Simulation summary

Calculations on a surface N atom (bonded to 3 Al, and to Si of the adsorbate; 0.2 Å above the adsorbate-free surface's top heavy atom) beside reacted SiH2I2 (split into H2ISi (on Al and N) and I (on Al)) on bare (10-10) face of AlN (at a coverage of 1.08/nm²) with PBEsol ΔSCF on r²SCAN+rVV10 geometries (remark: its lab check passed, but had no case like this; other products may be lower) yield a core-level N 1s binding energy (from the vacuum level of the adsorbate-free surface, calibrated to one measured line) of 402.51 eV and a core-level N 1s binding-energy shift (relative to the substrate's own line) of 1.16 eV.
With PBEsol ΔSCF on r²SCAN+rVV10 geometries, we obtain for an N atom (in C2H7N, which has no bond to the surface; bonded to H and 2 C; accepting an H bond from O, donating an H bond to O) of reacted Hf(NMe2)4 (split into C6H19HfN3 (with H from the slab, on Hf and O) and C2H7N (with H from the slab, with no bond to the surface)) on hydroxylated monoclinic HfO2(-111), with 2.3 terminal OH, 2.3 bridging OH and 2.3 H2O per nm² (coverage 0.76 per nm²) (remark: its lab check passed, but had no case like this; other products may be lower) a core-level N 1s binding energy (from the vacuum level of the adsorbate-free surface, calibrated to one measured line) of 404.85 eV.
Calculations on an N atom (bonded to 2 C and Si, and to Si of the surface) of intact adsorbed SiH2(NEt2)2 on dried a-SiO2 with strained, exposed Si atoms and 1.4 free OH groups per nm² (at a coverage of 0.69/nm²) with HSE06 ΔSCF on r²SCAN+rVV10 geometries (remark: its lab check passed, but had no case like this; one small patch, and a learned potential made the glass; the surface is metastable, as it has a lower form; at best metastable, as a reacted form is lower) yield a core-level N 1s binding energy (from the vacuum level of the adsorbate-free surface, calibrated to one measured line) of 405.97 eV.
With r²SCAN ΔSCF on r²SCAN+rVV10 geometries, we obtain for an N atom (in NH2; bonded to 2 H, and to 2 Ga of the surface) of the adsorbed product of the step NH3 → NH2* + H* (NH3 dissociates at a bond to H) on bare (010) β-Ga2O3 (at a coverage of 0.73/nm²) (remark: its lab check passed, but had no case like this; the surface is metastable, as it has a lower form; the product may have lower forms) a core-level N 1s binding energy (from the vacuum level of the adsorbate-free surface, calibrated to one measured line) of 405.30 eV.
Calculations on an N atom (in FN; bonded to F, and to As and Ga of the surface) of reacted NF3 (split into FN (on As and Ga) and 2 × F (on Ga)) on bare (110) face of GaAs (at a coverage of 0.74/nm²) with PBEsol ΔSCF on r²SCAN+rVV10 geometries (remark: its lab check passed, but had no case like this; other products may be lower; less sure, as electrons probably drifted into a level that the hole pulls down) yield a core-level N 1s binding energy (from the vacuum level of the adsorbate-free surface, calibrated to one measured line) of 404.10 eV.
With PBEsol ΔSCF on r²SCAN+rVV10 geometries, we obtain for an N atom (in a molecule with no bond to the surface; bonded to 2 C and Si; one of 2 alike) of intact adsorbed SiH2(NEt2)2 on (0001)-oriented α-Al2O3 with its surface hydroxylated to 15.3 bridging OH per nm² (at a coverage of 0.73/nm²) (remark: its lab check passed, but had no case like this) a core-level N 1s binding energy (from the vacuum level of the adsorbate-free surface, calibrated to one measured line) of 402.80 eV.
Calculations on an N atom (in C8H21N2Sn; bonded to 2 C and Sn, and to Zn of the surface; one of 2 alike) of the adsorbed product of the step O-H* + Sn(tBu)(NMe2)3 → O-Sn(tBu)(NMe2)2* + HNMe2 on hydroxylated wurtzite ZnO(0001) (5.6 bridging OH/nm²) (at a coverage of 0.92/nm²) with HSE06 ΔSCF on r²SCAN+rVV10 geometries (remark: its lab check passed, but had no case like this; the slab has an unscreened polarization field; the slab's own field lowers the top's lines by roughly 0.2 eV against the substrate's; the product may have lower forms) yield a core-level N 1s binding energy (from the vacuum level of the adsorbate-free surface, calibrated to one measured line) of 401.49 eV.
Calculations on an N atom (in C8H18N2Ni; bonded to 2 C and Ni; one of 2 alike) of the adsorbed product of the step Si-H* + Ni(iPr-amd)2 → Si-Ni(iPr-amd)* + HiPr-amd (iPr-amd = N,N'-diisopropylacetamidinato) on Si(100)-(2×1), with one H on each dimer atom (coverage 0.85 per nm²) with PBEsol ΔSCF on r²SCAN+rVV10 geometries (remark: its lab check passed, but had no case like this; the product may have lower forms) yield a core-level N 1s binding energy (from the vacuum level of the adsorbate-free surface, calibrated to one measured line) of 402.59 eV.
Calculations on an N atom (bonded to 3 H, and to Ti of the surface) of intact adsorbed NH3 on hydroxylated anatase TiO2(001) surface (4.7 terminal OH/nm²) (at a coverage of 0.78/nm²) with r²SCAN ΔSCF on r²SCAN+rVV10 geometries (remark: the real surface's full reconstruction is left out; at best metastable, as a reacted form is lower) yield a core-level N 1s binding energy (from the vacuum level of the adsorbate-free surface, calibrated to one measured line) of 405.87 eV.
With HSE06 ΔSCF on r²SCAN+rVV10 geometries, we obtain for an N atom (in C6H16HfN2; bonded to 2 C and Hf, and to Zr of the surface) of the adsorbed product of the step O-H* + O-Hf(NEtMe)3* → (O)2Hf(NEtMe)2* + HNEtMe (earlier: Hf(NEtMe)4 binds at O-H and loses NEtMe as HNEtMe) on surface-hydroxylated m-ZrO2(-111) (4.5 OH_br/nm²) (at a coverage of 0.75/nm²) (remark: its lab check passed, but had no case like this; the product may have lower forms) a core-level N 1s binding energy (from the vacuum level of the adsorbate-free surface, calibrated to one measured line) of 402.53 eV.
With RPBE ΔSCF on r²SCAN+rVV10 geometries, we obtain for an N atom (bonded to 2 C and Zr, and to Ru of the surface; one of 2 alike) of intact adsorbed ZrCp(NMe2)3 on pristine Ru(0001) (at a coverage of 0.99/nm²) (remark: its lab check passed, but had no case like this; partly dissociated, with a bond stretched by over 18%) a core-level N 1s binding energy (from the Fermi level, calibrated to one measured line) of 398.62 eV.
Calculations on an N atom (in C2H6N; bonded to 2 C, and to Ti of the surface) of reacted ZrCp(NMe2)3 (split into C9H17N2Zr (on Si and Ti) and C2H6N (on Ti)) on clean C54 TiSi2(001) surface (at a coverage of 0.64/nm²) with r²SCAN ΔSCF on r²SCAN+rVV10 geometries (remark: its lab check passed, but had no case like this; the thin slab distorts; the surface is metastable, as it has a lower form; other products may be lower) yield a core-level N 1s binding energy (from the Fermi level, calibrated to one measured line) of 397.83 eV.